First-principles data

formula; space group; observed; functional; remark; formation energy [eV per atom]
ZrSi4C3Ge2; P3m1; -; GGA-PBEsol; -; -0.04
In2AlAs3; C2221; -; PET-OMAD-S+D3(BJ) (machine-learned potential); -; -0.20
Y2Sc2GaN5; R3m, rhombohedral; -; LDA; doubtful: it includes the strain energy of another functional's geometry; -1.96
Sn3Si4C5Ge2; Cm, monoclinic; -; SCAN; doubtful: it includes the strain energy of another functional's geometry; 0.40
fluorite-type SnO2; -; SnO2 (rutile, P42/mnm): formation enthalpy -138.8 kcal/mol; r²SCAN+D3(BJ); doubtful: it includes the strain energy of another functional's geometry; -1.75
CoInCu; P3m1, trigonal; -; GGA-PBE; -; 0.43
WSi2C3; P3m1; -; rev-vdW-DF2; doubtful: it includes the strain energy of another functional's geometry; 0.10
NbSi4C3Ge2; P3m1, trigonal; -; r²SCAN; doubtful: it includes the strain energy of another functional's geometry; 0.12
NbWO4; I-4m2, tetragonal; -; r²SCAN; -; -2.32
CoPtSi2; Pmm2; -; GGA-PBEsol; doubtful: it includes the strain energy of another functional's geometry; -0.55
RbAgCl2; P-3m1; -; GGA-PBEsol; -; -1.15
orthorhombic CsPbBr3; -; -; PET-MAD-S 1.6 (machine-learned potential); -; -1.62